Simulation summary

InAlAs2 (space group P3m1), (11-20)-plane biaxial strain: -2% by r2SCAN meta-GGA (remark: without LO-TO splitting) → highest phonon wavenumber at q = 0 (without LO–TO splitting) 364 cm^-1
Sc2PdSb3 (space group P-4m2) by DFT (PBEsol) (remark: without LO-TO splitting) → highest phonon wavenumber at q = 0 (without LO–TO splitting) 204 cm^-1
TaWCo3Ni3 (space group Amm2) by HSE06 hybrid DFT (remark: without LO-TO splitting) → highest phonon wavenumber at q = 0 (without LO–TO splitting) 306 cm^-1
ZrWSe4 (space group P2/m) by rVV10 (remark: without LO-TO splitting) → highest phonon wavenumber at q = 0 (without LO–TO splitting) 258 cm^-1